| Formula | Symmetry | Case | Functional | Remark | Result |
|---|---|---|---|---|---|
| NiBiSe(001) surface | P2_13, cubic | 12.3 Å thick film | HISS | doubtful: it includes the strain energy of another functional's geometry | specific surface energy 0.45 J/m^2 |
| ordered Ba0.5Ca0.5AuAs(11-20) surface | P-3m1, trigonal | 4.5 Å thick film | MS1 | - | ionization energy 3.59 eV |